{"formula": "non-crystalline In–Ga–Zn oxide with [In]:[Ga]:[Zn] = 1:3:2", "case": "O atom (bonded to 1 In, 1 Ga and 2 Zn; 3.46 Å from the defect) at interstitial H (charge -1; as a hydroxyl; nearest metals Zn at 2.5 Å, In at 2.7 Å, Ga at 2.8 Å, In at 2.8 Å and In at 3.0 Å)", "xc": "r²SCAN", "remark": "not checked against measurements; a learned potential made the glass; metals trap two of the electrons, and in HSE06 such forms are almost never as stable as charge +1; includes a lasting rearrangement of the glass; without the cell's charged background, about 0.2 eV higher per unit of positive charge; with the core hole its sign may differ", "initial-state O 1s binding-energy shift (relative to its element's mean in the defect-free film) [eV]": 0.50, "initial-state O 1s binding-energy shift (relative to the same atom without the defect) [eV]": -0.07}
{"formula": "orthorhombic (Pca2_1) ZrO2(001) ferroelectric capacitor with Al(111) electrodes at zero bias", "case": "8 cation planes thick, fcc Al strained to fit the film, abrupt single-domain model, polarization counted from cubic fluorite, planes counted from the interface that the polarization points away from", "xc": "r2SCAN+rVV10", "remark": "not checked against measurements; the electrode is strained by up to 6.5%", "mean cation Bader charge in cation plane 1 [e]": 2.61, "mean cation Bader charge in cation plane 2 [e]": 2.68, "mean cation Bader charge in cation plane 3 [e]": 2.68, "mean cation Bader charge in cation plane 4 [e]": 2.68, "mean cation Bader charge in cation plane 5 [e]": 2.68, "mean cation Bader charge in cation plane 6 [e]": 2.68}
{"formula": "adsorbed SiH4 on clean GaAs(110)", "case": "associative (non-dissociative) adsorption at 0.74 nm⁻²", "xc": "r2SCAN+rVV10", "remark": "this method missed its lab check", "adsorption energy (negative if bound) [eV]": -0.35}
{"formula": "reaction Ru(PhEt)(chd)(g) + 14 HCOOH(g) → Ru(s) + 28 CO(g) + 23 H2(g)", "case": "PhEt: ethylbenzene, chd: 1,3-cyclohexadiene", "xc": "ωB97M(2) with measured sublimation enthalpies", "remark": "the same calculation in ωB97M-V missed its lab check", "reaction enthalpy at 298 K [eV]": 21.71}
{"formula": "monoclinic hafnia", "case": "Cu_i, charge +2, spin 1/2, about Ci symmetry, nucleus: O with 1 Cu at 1.91 Å and 3 Hf at 2.15 to 2.21 Å, 1.91 Å from the atom with the most spin, mean of 2 alike", "xc": "r2SCAN on HSE06 geometries", "quadrupole coupling eQVzz/h of ¹⁷O [MHz]": -3.50, "net spin on the atom (in its Voronoi cell) [electrons]": 0.104}
{"formula": "InGaZnO4 (amorphous, bare surface)", "case": "C atom (bonded to H and 2 C, and to Zn of the surface) of intact adsorbed MgCp2, adsorbed at an areal density of 0.86/nm²", "xc": "PBEsol ΔSCF on r2SCAN+rVV10 geometries", "remark": "its lab check passed, but had no case like this; one small patch, and a learned potential made the glass; partly dissociated, with a bond stretched by over 18%; at best metastable, as a reacted form is lower", "core-level C 1s binding energy (from the vacuum level of the adsorbate-free surface, calibrated to one measured line) [eV]": 289.92}
{"formula": "neutral Ga atom interacting with a neutral In atom in vacuum", "case": "collision treated classically, repulsive wall only, lowest state found, as a function of relative translational energy", "xc": "scalar-relativistic MP2", "remark": "not checked against measurements", "momentum-transfer cross section (at 100 eV) [Å²]": 4.46, "momentum-transfer cross section (at 300 eV) [Å²]": 2.89}
{"formula": "bare alpha-Al2O3(0001)", "case": "etch step CH3Cl(g) → CH3 (on 1 O) + Cl (on 1 Al) (CH3Cl breaking its C-Cl bond), A = 1.37 nm² per surface cell", "xc": "HSE06-D3(BJ)//r2SCAN+rVV10", "remark": "not checked against measurements", "adsorption energy before reaction (negative if bound) [eV]": -1.00, "reaction energy (from the separated reactants to the product) [eV]": -1.93}
{"formula": "indium zinc oxide (amorphous, 1 In per 1 Zn)", "case": "In atom (bonded to 6 O; 3.94 Å from the defect) at interstitial H (charge -1; as H on metal; nearest metals In at 1.8 Å, In at 2.0 Å, In at 2.9 Å, In at 2.9 Å and In at 3.0 Å)", "xc": "r²SCAN", "remark": "such values missed their lab check, which had only other elements; a learned potential made the glass; usually not the lowest form at this charge", "quadrupole coupling C_Q of ¹¹⁵In [MHz]": -168, "field-gradient asymmetry η": 0.62}
{"formula": "tetragonal dimolybdenum boride", "sg": "I4/mcm", "xc": "RPBE//rev-vdW-DF2", "remark": "not checked against measurements", "harmonic enthalpy of formation at 298 K [eV/atom]": -0.334}
{"formula": "interstitial H in the +1 charge state bonded to N at a (21-30) 180° domain wall in wurtzite-phase AlN", "case": "IDB* wall with one kink per 2.5 unit cells, moving by kink propagation, q = +1, wall area per defect 82 Å²", "xc": "HSE06 on r2SCAN+rVV10 geometries", "remark": "not checked against measurements; the defect partly reverses its neighbours; uncorrected for its images' field, which can attract the wall", "binding energy to the wall (positive if they attract) [eV]": 0.537, "size of its energy difference between the two domains [eV]": 0.000}
{"formula": "scandium-doped wurtzite GaN (16.7% of cation sites)", "case": "σ = 0, monodomain, single SQS configuration, Ga40Sc8N48", "xc": "LDA", "remark": "not checked against measurements", "elastic constant C11 [GPa]": 319, "elastic constant C12 [GPa]": 144, "elastic constant C13 [GPa]": 120, "elastic constant C33 [GPa]": 312, "elastic constant C44 [GPa]": 83}
{"formula": "a-Ta2O5 slab with 4.7 surface OH per nm²", "case": "reaction O-H* + Ru(EtCp)(dmpd) → O-Ru(EtCp)* + Hdmpd (Ru(EtCp)(dmpd) = (2,4-dimethylpentadienyl)(ethylcyclopentadienyl)ruthenium), lateral cell area 1.27 nm², under 10 Pa of gas", "xc": "transition-state theory on rev-vdW-DF2//r2SCAN+rVV10", "remark": "not checked against measurements; one patch of a glass that a learned potential made; the slab has a lower form; with estimated vibrations", "Arrhenius activation energy of desorption of the gaseous product (250 °C) [eV]": 1.73, "log10 of the rate constant of desorption of the gaseous product in s⁻¹ (250 °C)": 2.9}
{"formula": "the gas-phase dissociative electron attachment e⁻ + OsI4 → OsI3 + I⁻", "xc": "PBE0-D3(BJ)//ωB97X-D3(BJ)", "remark": "not checked against measurements", "thermochemical threshold energy at 0 K [eV]": -0.71}
{"formula": "zinc-blende SiGe", "sg": "F-43m", "case": "C on Si's site next to a vacancy of Si, an ordered alloy, charge -1, spin 1/2, about Cs symmetry, nucleus: Si with 4 Ge at 2.40 to 2.45 Å, 4.33 Å from the atom with the most spin, mean of 2 alike", "xc": "HSE06", "remark": "the ground state is unsure; may be spin-contaminated; the isotropic part lacks core polarization", "isotropic ²⁹Si hyperfine coupling a [MHz]": -28.7, "axial ²⁹Si hyperfine coupling b (A∥ = a + 2b) [MHz]": -4.71}
{"formula": "a 4-atom Pt cluster on bare GaN(10-10)", "case": "lowest form found, unreacted with the surface", "xc": "HSE06+D3(BJ)//r2SCAN+rVV10", "remark": "the same calculation in r2SCAN+rVV10 missed its lab check", "binding energy per atom against isolated adatoms (positive if bound) [eV]": 0.59, "binding energy per atom against free atoms (positive if bound) [eV]": 4.40, "energy to split into adsorbed clusters of 2 and 2 atoms [eV]": 1.48}
{"formula": "dissociation of adsorbed CH2C(O)CHC(CH2)O into adsorbed CH2C(O)CHC(CH)O and H on Co(0001)", "xc": "harmonic transition-state theory on r2SCAN+rVV10//rev-vdW-DF2", "remark": "the same calculation in rev-vdW-DF2 missed its lab check on barriers", "log10 of the forward rate constant in s⁻¹ (200 °C)": 4.2, "log10 of the forward rate constant in s⁻¹ (300 °C)": 5.8, "log10 of the forward rate constant in s⁻¹ (400 °C)": 7.0}
{"formula": "Ge–O bond cleavage in Ge(OH)3-OGe(OH)3 (a cluster model of GeO2) by F⁻ in aqueous solution", "case": "3 extra explicit H2O, [etchant] = 1 M, associative pathway", "xc": "ωB97M-V/SMD//B3LYP-D4", "remark": "this method missed its lab check", "gas-phase electronic part of the Gibbs energy barrier at 25 °C [kJ/mol]": 32.4, "continuum solvation part of the Gibbs energy barrier at 25 °C [kJ/mol]": 19.7, "zero-point part of the Gibbs energy barrier at 25 °C [kJ/mol]": 1.0, "thermal enthalpy part of the Gibbs energy barrier at 25 °C [kJ/mol]": -4.8, "entropic (-TΔS) part of the Gibbs energy barrier at 25 °C [kJ/mol]": 11.6}
{"formula": "SiH3(NiPr2) on O-terminated TiN(111), with a full O layer occupying the next N layer's sites", "case": "associative (non-dissociative) adsorption at 1.08 nm⁻²", "xc": "rev-vdW-DF2", "remark": "not checked against measurements; an idealized termination; at best metastable, as a reacted form is lower in r2SCAN+rVV10; a bond of the surface opens", "adsorption energy (negative if bound) [eV]": -0.73}
{"formula": "gaseous BF2Br", "case": "name: bromodifluoroborane", "xc": "ωB97M-V without VV10//ωB97X-D3(BJ)", "dipole moment [D]": 0.31, "mean static electronic polarizability [Å³]": 5.31}
{"formula": "elementary step NbBr5* + SiI3* → NbBr4* + SiBrI3* on Si-terminated NbSi2(10-12)", "xc": "RPBE//rev-vdW-DF2", "remark": "further bonds break past the saddle", "activation barrier from the separately adsorbed reactants [eV]": 1.26}
{"formula": "formation of cyclo[C(CH2CH3)(Si)CHCHCHCH]* and I* from cyclo[C(CH2CH3)(SiI)CHCHCHCH]* on the NiSi(111) facet with Ni/Si termination", "xc": "harmonic transition-state theory on optB88-vdW//rev-vdW-DF2", "remark": "the same calculation in rev-vdW-DF2 missed its lab check on barriers; the saddle has no imaginary mode on a rigid slab; the surface itself rearranges; the barrier may be too low, as DFT didn't follow the whole path", "log10 of the forward rate constant in s⁻¹ (200 °C)": 10.5, "log10 of the forward rate constant in s⁻¹ (300 °C)": 11.0, "log10 of the forward rate constant in s⁻¹ (400 °C)": 11.4, "log10 of the backward rate constant in s⁻¹ (300 °C, per site at unit coverages)": 5.1}
{"formula": "reaction Ti(CH2)* → Ti* + CH2* on Si-terminated C49-TiSi2(021) (axes a < c < b)", "xc": "harmonic transition-state theory on rev-vdW-DF2", "remark": "this method missed its lab check on barriers; the saddle has no imaginary mode on a rigid slab; an earlier saddle may be higher", "log10 of the forward rate constant in s⁻¹ (200 °C)": 9.4, "log10 of the forward rate constant in s⁻¹ (300 °C)": 10.0, "log10 of the forward rate constant in s⁻¹ (400 °C)": 10.5, "log10 of the backward rate constant in s⁻¹ (300 °C, per site at unit coverages)": 10.1}
{"formula": "wurtzite GaN with Zn on 4.17% of the cation sites and Nb on 2.08% of the cation sites", "case": "stress-free, one quasi-random Ga45Zn2NbN48 cell, single domain", "xc": "r2SCAN+rVV10", "clamped-ion piezoelectric constant e33 [C/m²]": -0.89, "internal-strain part of the piezoelectric constant e33 [C/m²]": 1.72, "clamped-ion elastic constant C33 [GPa]": 456}
{"formula": "Ta(CH3)2NCl2* → Ta(CH3)2Cl2* + N* on ε-TaN(10-11) (N-terminated)", "xc": "rev-vdW-DF2", "remark": "this method puts whole depositions too far uphill", "reaction energy (each species adsorbed separately) [eV]": 0.37}
{"formula": "H2* on PhEt-covered Mo(110) (2.3 PhEt nm⁻²)", "case": "1.75 nm² cell, PhEt: ethylbenzene", "xc": "rev-vdW-DF2", "remark": "this method missed its lab check on clean surfaces; it may split as it lands; the clean surface's cell may differ in width", "change in adsorption energy from the clean surface (positive if weaker) [eV]": -0.02}
{"formula": "atomic Cl adlayer on Cu(111)", "case": "lateral cell area: 0.9 nm²", "xc": "rev-vdW-DF2", "mean formation energy per adsorbate (1.1 per nm², against Cl2(g)) [eV]": -1.97, "mean formation energy per adsorbate (3.3 per nm², against Cl2(g)) [eV]": -1.98, "mean formation energy per adsorbate (4.4 per nm², against Cl2(g)) [eV]": -1.99, "mean formation energy per adsorbate (5.5 per nm², against Cl2(g)) [eV]": -1.98, "mean formation energy per adsorbate (6.7 per nm², against Cl2(g)) [eV]": -1.95, "mean formation energy per adsorbate (7.8 per nm², against Cl2(g)) [eV]": -1.89}
{"formula": "SiC (silicon carbide)", "sg": "P63mc", "case": "Pb substituting for Si at the (0001) stacking fault, (4,1) in Zhdanov notation,, 4H polytype, Zhdanov notation read towards the Si face, charge state 0", "xc": "r2SCAN (VASP)", "relaxation volume (far from the fault) [Å³]": 12.5}
{"formula": "NH2/NH-terminated amorphous Si3N4 (4.3 NH2/nm², 4.3 NH/nm²)", "case": "reaction [C5HF6O2]* + HfCp(NMe2)3 → NMe2* + [C5HF6O2]Hf(C5H5)(NMe2)2 (HfCp(NMe2)3 = (cyclopentadienyl)tris(dimethylamido)hafnium) at a full inhibitor layer of hexafluoroacetylacetone (enol) (bound by Hhfac + NH2* → C5HO2F6* + NH3; 1.7 per nm²), lateral cell area 1.16 nm², under 10 Pa of gas", "xc": "transition-state theory on optB88-vdW//r2SCAN+rVV10", "remark": "not checked against measurements; a higher saddle may lie on the way; its edge-sharing tetrahedra may be unusually reactive; one patch of a glass that a learned potential made; the slab has a lower form; with estimated vibrations", "log10 of the rate constant of the reaction from the adsorbed state in s⁻¹ (250 °C)": -17.2}
{"formula": "HfO2:Ti (6.25 cat%) in the monoclinic P21/c phase", "case": "in-plane cell vectors of the polar phase's (001) plane scaled by -2% biaxial strain, own orientation of lowest energy, one special quasi-random Hf30Ti2O64 cell", "xc": "r2SCAN+rVV10", "remark": "not checked against measurements", "shortest edge of the pseudocubic cell [Å]": 4.899, "middle edge of the pseudocubic cell [Å]": 5.118, "longest edge of the pseudocubic cell [Å]": 5.315}
{"formula": "neutral Ru atom interacting with a neutral Te atom in vacuum", "case": "lowest-lying state found, measured from the free-atom dissociation limit", "xc": "scalar-relativistic PBE0", "remark": "not checked against measurements", "interaction energy (1.4 Å apart) [eV]": 45.96, "interaction energy (1.5 Å apart) [eV]": 28.53, "interaction energy (1.6 Å apart) [eV]": 17.20, "interaction energy (1.8 Å apart) [eV]": 5.066, "interaction energy (2 Å apart) [eV]": -0.396, "interaction energy (2.2 Å apart) [eV]": -2.476}
{"formula": "α-cristobalite SiO2(101) with 4.9 single silanols per nm²", "case": "reaction O-Hf(C5H5)(NMe2)2* → O-Hf(C5H5)(NMeCH2)* + HNMe2 (hydrogen transfer between ligands; following O-H* + HfCp(NMe2)3 → O-Hf(C5H5)(NMe2)2* + HNMe2; the grafted Hf is bonded to one O of the surface), 1.63 nm² cell", "xc": "RPBE//r2SCAN+rVV10", "remark": "not checked against measurements", "activation barrier [eV]": 1.49, "reverse barrier (from the adsorbed products) [eV]": 0.70}